First-principles data

Task: estimate the r2SCAN+U result for alpha-MnO5Te2.
Answer: formation enthalpy -1.44 eV per atom

Task: estimate the r²SCAN result for BiPSn4Te4 (space group I4/m).
Answer: formation enthalpy -0.16 eV per atom

Task: estimate the r2SCAN+rVV10 result for Ba3MgTe2S3 (space group Imm2).
Answer: formation enthalpy -1.80 eV per atom

Q: What does r²SCAN give for Ti4VC4N (space group I4/m)?
A: The formation enthalpy is -1.07 eV per atom.

Task: estimate the r²SCAN result for intermetallic Rh4ZnAl3 (space group Im-3m).
Answer: formation enthalpy -1.03 eV per atom

Task: estimate the r²SCAN result for ReOsB4 (space group P-6m2).
Answer: formation enthalpy -0.37 eV per atom

Task: estimate the r²SCAN result for B2N3Nd3Ni2 (space group I4/mmm).
Answer: formation enthalpy -1.18 eV per atom

Task: estimate the rev-vdW-DF2 result for the strontium lanthanum bismuth selenide Sr3La3Bi2Se4 (space group P-3m1).
Answer: formation enthalpy -1.75 eV per atom

Q: What does r²SCAN give for the sodium tantalum niobium oxide Na2TaNbO4 (space group P-6m2)?
A: The formation enthalpy is -2.45 eV per atom.

Task: estimate the HSE06+D3 result for the platinum gallium telluride PtGa2Te4 (space group I4/m).
Answer: formation enthalpy -0.37 eV per atom

Task: estimate the r²SCAN result for Ca2LaIr (space group Pnma).
Answer: formation enthalpy -0.42 eV per atom

Task: estimate the r2SCAN+rVV10 result for Tl2Mg3Te4 (space group Ibam).
Answer: formation enthalpy -0.75 eV per atom

Task: estimate the r²SCAN result for AsBi2In2Na2Sb5 (space group Pm).
Answer: formation enthalpy -0.24 eV per atom

Q: What does r²SCAN give for enstatite (magnesium metasilicate)?
A: The formation enthalpy is -3.07 eV per atom.
Measurements on it find a formation enthalpy of -1548.9 kJ/mol (enstatite, 298 K).

Q: What does r²SCAN give for Rb3Ca2VMo2O12 (space group Cc)?
A: The formation enthalpy is -2.61 eV per atom.

Task: estimate the HSE06 result for HfTiNb4O8N4 (space group P21).
Answer: formation enthalpy -2.35 eV per atom

Task: estimate the r2SCAN+rVV10 result for titanyl nitrate (TiO(NO3)2) (space group Cmc2_1).
Answer: formation enthalpy -1.13 eV per atom

Task: estimate the r2SCAN+U result for copper(I) borate (Cu3BO3) (space group R-3c).
Answer: formation enthalpy -1.28 eV per atom

Task: estimate the r2SCAN+D4 result for ScSbTe2I2 (space group C2/m).
Answer: formation enthalpy -0.86 eV per atom

Task: estimate the r2SCAN+rVV10 result for F6NOSb (space group P1).
Answer: formation enthalpy -1.92 eV per atom

Q: What does r2SCAN+rVV10 give for the radium platinum hydride RaPtH3 (space group C2/c)?
A: The formation enthalpy is -0.59 eV per atom.

Q: What does vdW-DF3-opt2 give for NbS4Te (space group P2_1/c) (spin polarization neglected)?
A: The formation enthalpy is -0.53 eV per atom.

Task: estimate the r²SCAN result for barium metatantalate (BaTa2O6) (space group P4/mmm).
Answer: formation enthalpy -3.23 eV per atom

Q: What does r2SCAN+rVV10 give for the sodium thulium zinc sulfide NaTmZnS3 (space group R3m)?
A: The formation enthalpy is -1.73 eV per atom.